Q: What does RPBE energies in a Boltzmann average over cells with 0 to 3 CO give for the Pt/Ir(111) overlayer system at 110 °C with +2% applied strain?
A: The adsorbed CO coverage is 0.25 ML.

Q: What does RPBE energies in a Boltzmann average over cells with 0 to 3 CO give for Pt/Re/Ru(0001), 0 °C?
A: The adsorbed CO coverage is 0.25 ML.

Q: What does RPBE energies in a Boltzmann average over cells with 0 to 3 CO give for Ru(0001) with a surface layer of Pt3Au (T = 120 °C, strain = +1.5%)?
A: The adsorbed CO coverage is 0.083 ML.

Task: estimate the RPBE energies in a Boltzmann average over cells with 0 to 3 CO result for Pt3Ag/Co/Rh(111), 200 °C.
Answer: adsorbed CO coverage 0.00 ML

Q: What does RPBE energies in a Boltzmann average over cells with 0 to 3 CO give for Rh(111) at 285 °C?
A: The adsorbed CO coverage is 0.27 ML.

Task: estimate the RPBE energies in a Boltzmann average over cells with 0 to 3 CO result for Os(0001) with a surface layer of Os3Sn (T = 125 °C, strain = +0.4%).
Answer: adsorbed CO coverage 0.49 ML

Task: estimate the RPBE energies in a Boltzmann average over cells with 0 to 3 CO result for Pt/Pd/Ir(111), 150 °C.
Answer: adsorbed CO coverage 0.25 ML

Task: estimate the RPBE energies in a Boltzmann average over cells with 0 to 3 CO result for Ir(111) with a surface layer of Pt3Au (T = 120 °C, strain = +2%).
Answer: adsorbed CO coverage 0.25 ML